Simulation summary

compound, symmetry, method, electronic DOS in a window of about ±0.4 eV centered on the Fermi energy [states/eV per atom]
CuSnAl4O8, C2/m, PBEsol, 0.181